DFT results

When orthorhombic CaCu2Ga4Y [Amm2] is calculated with HSE, the computed bandgap is 0.00 eV.

When orthorhombic La2PdSi [Amm2] (on the lattice of La2CuSi) is calculated with HSE, the computed bandgap is 0.00 eV.

We ran HSE on CuAl5 [P-3m1] and found that its computed bandgap is 0.00 eV.

When tetragonal Al3BW8 [P422] is calculated with HSE, the computed bandgap is 0.00 eV.

When cubic GeTaTi2 [Fm-3m] is calculated with HSE, the computed bandgap is 0.00 eV.

We ran AM05 on orthorhombic TaTiW2 [Imm2] (on the lattice of TaW2Mo) and found that its computed bandgap is 0.00 eV.

We ran HISS on orthorhombic BeCd2O3 [Imm2] (on the lattice of BeMg2O3) and found that its computed bandgap is 3.15 eV.

When SrMg2H6 [P4/mmm] (at 12 GPa) is calculated with DD-r2SCANH, the computed bandgap is 4.88 eV.

We ran HSE on tetragonal RuSi2V5 [P-4m2] and found that its computed bandgap is 0.00 eV.

We ran DD-RSH-CAM on cubic BiCsK2 [Fm-3m] and found that its computed bandgap is 0.87 eV.

We ran r²SCAN on monoclinic ordered PbGeP0.5As1.5 [C2] (on the lattice of Cd2Ge2PAs3) and found that its computed bandgap is 0.00 eV.

We ran DD-PBE0 on Y2H2ClI3 [P3m1] and found that its computed bandgap is 4.47 eV.